Computed values

Compound; Symmetry; Case; Theory; Result
C₁₃H₆F₄O₄Te; P2₁2₁2₁; -; HSE06+D3(BJ); calculated Eg^dir 3.296 eV
LuAsO₄ (lutetium orthoarsenate); P2₁/c; -; DD-RSH-CAM; calculated Eg^dir 5.624 eV
SnF₄ (stannic fluoride); C2/c; at 2 GPa; HISS; calculated Eg^dir 6.756 eV
AgInSnTe4; I-4; -; HSE06 hybrid DFT; "calculated Eg^dir 1.372 eV; hole effective mass (harmonic mean over directions) 0.246 m_e"
SnHgLi₂S₂Te₂; C2; +1.8% shear strain between [010] and [001]; HSE06 hybrid DFT; "calculated Eg^dir 1.889 eV; strain energy per atom 0.584 meV per atom; shear stress 0.373 GPa"
GaBN₂; P3m1; +1% biaxial strain in the (0001) plane; HSE06 hybrid DFT; "calculated Eg^dir 4.812 eV; hole effective mass (harmonic mean over directions) 0.685 m_e"
C₈H₆N₂O₂Se₄; P1̄; on the lattice of C8H6N2O2S4; HSE06+D3(BJ); calculated Eg^dir 1.276 eV
Li2TiF6; P42/mnm; -; HSE06 hybrid DFT; calculated Eg^dir 6.768 eV
ordered InSe₀.₅S₀.₅; P6̄m2; +2% biaxial strain in the (0001) plane, other dimensions held; GW (G0W0@PBE); calculated Eg^dir 0.862 eV
Lu₂S₃ (lutetium sesquisulfide); R3̄m; -; TASK; calculated Eg^dir 3.785 eV
TiSn₂S₂Se₄; P3m1; -; r2SCAN meta-GGA; calculated Eg^dir 0.413 eV
CN6O; Pnma; -; HSE06+D3(BJ); calculated Eg^dir 4.894 eV
Li2Ge2S3; C2/m; -; HSE06 hybrid DFT; "calculated Eg^dir 1.803 eV; median energy of optical transitions 4.503 eV"
GaCuBeSe₃; Cc; +1% biaxial strain in the (001) plane; DFT (PBEsol); calculated Eg^dir 0.822 eV
C₆H₁₄P₄O₄Te₂; P1̄; -; HSE06+D3(BJ); "calculated Eg^dir 1.241 eV; hole effective mass (harmonic mean over directions) 1.778 m_e"
Al3BNP3; Cm; -; revM06; "calculated Eg^dir 2.416 eV; median energy of optical transitions 7.360 eV"